{"formula": "amorphous InGaZnO4 with a low mass density of 4.75 g cm⁻³", "case": "O atom (bonded to 1 In, 1 Ga and 1 Zn; 3.13 Å from the defect) at an O vacancy (charge 0; the missing O was bonded to 1 In, 1 Ga and 1 Zn; nearest metals In at 1.6 Å, Ga at 1.7 Å, Zn at 1.8 Å, In at 3.7 Å and Zn at 4.0 Å)", "xc": "r2SCAN", "remark": "such values missed their lab check; a learned potential made the glass", "quadrupole coupling C_Q of ¹⁷O [MHz]": 4.75, "field-gradient asymmetry η": 0.66}
{"formula": "amorphous In-Ga-Zn oxide (In:Ga:Zn = 1:3:6)", "case": "O atom (bonded to 1 Ga and 3 Zn; 3.05 Å from the defect) at interstitial H (charge -1; as H on metal; nearest metals Ga at 1.6 Å, Zn at 2.0 Å, Zn at 2.1 Å, Zn at 3.2 Å and Zn at 3.3 Å)", "xc": "r2SCAN", "remark": "such values missed their lab check; a learned potential made the glass; usually not the lowest form at this charge", "quadrupole coupling C_Q of ¹⁷O [MHz]": 2.54, "field-gradient asymmetry η": 0.85}
{"formula": "amorphous In-Ga-Zn oxide (In:Ga:Zn = 3:2:1)", "case": "O atom (bonded to 1 In, 1 Ga and 2 Zn at 2.04 to 2.24 Å), defect-free, quenched sample 2", "xc": "LAK on r2SCAN geometries", "remark": "such values missed their lab check; a learned potential made the glass", "quadrupole coupling C_Q of ¹⁷O [MHz]": -1.08}
{"formula": "amorphous In-Ga-Zn oxide (In:Ga:Zn = 5:1:3)", "case": "O atom (bonded to 2 In and 2 Zn; 2.83 Å from the defect) at an O vacancy holding two H (charge +2; as one H on metal and a hydroxyl; the missing O was bonded to 3 In and 1 Zn; nearest metals In at 2.1 Å, In at 2.1 Å, In at 2.6 Å, Zn at 2.7 Å and In at 3.6 Å)", "xc": "LAK on r2SCAN geometries", "remark": "such values missed their lab check; a learned potential made the glass; includes a lasting rearrangement of the glass", "quadrupole coupling C_Q of ¹⁷O [MHz]": 2.29}
{"formula": "amorphous multicomponent oxide with In, Ga and Zn cations in a mole ratio of 1:3:2", "case": "O atom (bonded to 1 In, 2 Ga and 1 Zn at 1.88 to 2.37 Å), undefected host, quenched structure no. 5", "xc": "HSE06 on r2SCAN geometries", "remark": "such values missed their lab check; a learned potential made the glass", "quadrupole coupling C_Q of ¹⁷O [MHz]": 3.98}
{"formula": "amorphous In-Ga-O with In:Ga = 3:1", "case": "O atom (bonded to 4 In; 2.92 Å from the defect) at an O vacancy holding two H (charge 0; as two H on metals; the missing O was bonded to 1 In and 2 Ga; nearest metals Ga at 1.8 Å, In at 2.2 Å, Ga at 2.5 Å, Ga at 2.9 Å and Ga at 3.5 Å)", "xc": "LAK on r2SCAN geometries", "remark": "such values missed their lab check; a learned potential made the glass; the sign means little, as η is near 1", "quadrupole coupling C_Q of ¹⁷O [MHz]": 2.49}
{"formula": "amorphous multicomponent oxide with In, Ga and Zn cations in a mole ratio of 2:2:1", "case": "O atom (bonded to 2 In and 1 Zn; 2.92 Å from the defect) at interstitial H (charge -1; as a hydroxyl; nearest metals Zn at 2.6 Å, In at 2.7 Å, In at 2.8 Å, In at 3.0 Å and Ga at 3.2 Å)", "xc": "r2SCAN", "remark": "such values missed their lab check; a learned potential made the glass; metals trap two of the electrons, and in HSE06 such forms are almost never as stable as charge +1; includes a lasting rearrangement of the glass", "quadrupole coupling C_Q of ¹⁷O [MHz]": 5.24, "field-gradient asymmetry η": 0.24}